PBEsol on HSE06 geometries predicts that a complex of a hydrogen interstitial and tungsten on the hafnium site in m-HfO2 (charge -1, spin 1, about C1 symmetry, nucleus: W with 1 H at 1.64 Å and 7 O at 2.01 to 2.67 Å, part of the defect and with the most spin) has a Voronoi spin population of the atom of 1.323 electrons.
PBEsol on HSE06 geometries gives a complex of vanadium on the silicon site and fluorine on the carbon site in 4H-SiC (4H polytype, charge -1, spin 3/2, on the hexagonal site of Si and the quasi-cubic site of C, about Cs symmetry, nucleus: Si with 3 C at 1.86 to 1.93 Å, 2.77 Å from the atom with the most spin, mean of 2 alike) a Voronoi spin population of the atom of 0.130 electrons.